We ran r²SCAN on barium zirconium borate (BaZr(BO3)2) (R-3c) and found that its bulk modulus is 98 GPa.
We ran r²SCAN on Ti3HfC4 (Cmmm) and found that its bulk modulus is 255 GPa.
We ran r2SCAN+rVV10 on Zn2Th2Te (R-3m) and found that its bulk modulus is 83 GPa.
We ran r2SCAN+rVV10 on InCdPSe (Pmn2_1) and found that its bulk modulus is 61 GPa.
When Ba3Ge2B6O16 (P-1) is calculated with r²SCAN, the bulk modulus is 80 GPa.
We ran r²SCAN on HgTi (P4/mmm) and found that its bulk modulus is 113 GPa.
We ran r2SCAN+rVV10 on IrBa2Li (R3m) and found that its bulk modulus is 19 GPa.
When GdPb3 (Pm-3m) is calculated with r2SCAN+rVV10, the bulk modulus is 58 GPa.